Simulation summary

BEEF-vdW gives UCoGa5 (P4/mmm, No. 123) a heat of formation of -0.32 eV atom⁻¹.
PBEsol gives Cs2LaInI6 (P4/mmm, No. 123) a heat of formation of -1.43 eV atom⁻¹.
r²SCAN predicts that rubidium lead trichloride (RbPbCl3) (R-3c, No. 167) has a hole conductivity effective mass (directional harmonic mean) of 0.330 mₑ.
LDA predicts that CoPd2Zn (P4mm, No. 99) (+1.5% biaxial strain parallel to (001)) has a density of electronic states g(E) within roughly 0.2 eV on either side of the Fermi level of 0.853 states/eV per atom, a mean Fermi velocity ⟨vF⟩ of 2.870 10⁵ m/s, an electron spin polarization in an energy window around EF of -58.00 %, a maximum spin magnetic moment on a single atom of 1.506 Bohr magnetons, an E_MCA (positive: easy axis, negative: easy plane) of 0.108 meV atom⁻¹ and a MAE density (easy axis if positive) of 1.349 MJ/m³.
HSE06 predicts that Mg2Hg3Zn2Te7 (R3m, No. 160) (-1.5% biaxial strain parallel to (10-10)) has a theoretical energy band gap of 0.92 eV.
r²SCAN gives V5RuGe2 (P-4m2, No. 115) (-0.8% uniaxial deformation along [100]) a c of 4.765 Å, a crystallographic density Dx of 7.928 g cm⁻³, a nearest-neighbor distance averaged over all atoms of 2.416 Å, a min. Ge–1NN distance of 2.605 Å, a maximum distance from Ge to its first-shell neighbors of 2.696 Å and an average transverse strain of 0.192 %.
PET-OMat-S (machine-learned potential) gives Ca2InBi5 (I4/mmm, No. 139) a bulk modulus B of 39 GPa.
PBEsol gives RaCrS2 (P4/nmm, No. 129) a V/N of 24.0 Å3/atom.
HLE17 gives NiGaF5 (Immm) (remark: doubtful) a hole conductivity effective mass (directional harmonic mean) of 8.008 mₑ.
MACE-MPA-0 (machine-learned potential) predicts that Hf2FeGe (Cmcm, No. 63) has a bulk modulus B of 129 GPa.
HSE06 predicts that RbGdSeS (P2/m, No. 10) has a magnetic moment per atom of 1.75 μ_B/atom.
MACE-MPA-0 (machine-learned potential) predicts that Pd6Au5In (P2/m, No. 10) has a lowest optical phonon frequency at Γ (imaginary shown as negative) of 46.81 1/cm.
HSE06 predicts that Li2MgSi (F-43m, No. 216) has a theoretical direct band gap of 2.643 eV.
PET-OMat-S (machine-learned potential) gives TaTiRh2 (P4/mmm, No. 123) a heat of formation of -0.53 eV atom⁻¹.
PET-OMat-S (machine-learned potential) predicts that Ta2Mo9 (C2/m) (+0.75% shear strain between [001] and [010]) has an energy difference ΔE with respect to the unstrained lattice of 0.259 meV atom⁻¹ and a shear stress τ of 0.667 GPa.
r²SCAN gives RuPt2Ni2Co5 (P4mm) a magnetic moment per atom of 1.38 μ_B/atom.
vdW-DF-cx gives Y2Ag (P-62m, No. 189) a density of electronic states g(E) within roughly 0.2 eV on either side of the Fermi level of 0.842 states/eV per atom.
r²SCAN gives MnFe4Co2Pt (I4/mmm) a V/N of 12.5 Å3/atom.
PBEsol+D3 predicts that ordered AgBr0.5I0.5 (P4/mmm, No. 123) (with the lattice vectors of Na2BrI) has a bulk modulus B of 21 GPa.
WC predicts that La3FeO6 (Cmc21, No. 36) (ferromagnetic) has a maximum spin magnetic moment on a single atom of 3.688 Bohr magnetons.
mBJ predicts that ordered Sn0.5Si0.5O2 (P312, No. 149) (-1.5% biaxial strain parallel to (0001)) has a CBM effective mass of 0.86 mₑ.
PBEsol predicts that Ag6SbPSe6 (R3, No. 146) has a heat of formation of -0.06 eV atom⁻¹.
HSE06 gives CsFeF6 (R-3m) a theoretical energy band gap of 3.59 eV.
r2SCAN+D3(BJ) predicts that ordered Ti0.5Zr0.5Se1.75Te0.25 (Pm, No. 6) has a ⟨d⟩ from the Ti site to its 6 NNs of 2.611 Å.
EAM (force field) predicts that Fe4Co6Pd5Pt (P-1, No. 2) has a V/N of 12.7 Å3/atom.
HSE06 gives ordered Ti2Ru3BiSb0.5As0.5 (Cm, No. 8) (-3% biaxial strain parallel to (001)) a theoretical direct band gap of 0.681 eV.
r2SCAN+rVV10 predicts that Fr2NiH4 (I4/mmm, No. 139) (pressure: 1.5 GPa) has a theoretical direct band gap of 1.399 eV.
r²SCAN gives UIrSi (Pnma, No. 62) (+0.5% biaxial strain parallel to (001)) a density of electronic states g(E) within roughly 0.4 eV on either side of the Fermi level of 0.993 states/eV per atom, an electron spin polarization in an energy window around EF of 32.35 % and a maximum spin magnetic moment on a single atom of 1.854 Bohr magnetons.
PET-OMat-S (machine-learned potential) predicts that SnWS4 (P-4m2, No. 115) has a heat of formation of -0.47 eV atom⁻¹.
DD-r2SCANH gives C8H16N2O8S2 (P-1, No. 2) a theoretical direct band gap of 6.872 eV.
rSCAN gives Al3B3N4As2 (P3m1, No. 156) (-0.5% biaxial strain parallel to (0001)) a density of electronic states g(E) within roughly 0.4 eV on either side of the Fermi level of 0.093 states/eV per atom.
PBEsol predicts that AgZr3C2 (P63/mmc, No. 194) (with the lattice vectors of CdZr3C2) has a density of electronic states g(E) within roughly 0.4 eV on either side of the Fermi level of 0.538 states/eV per atom.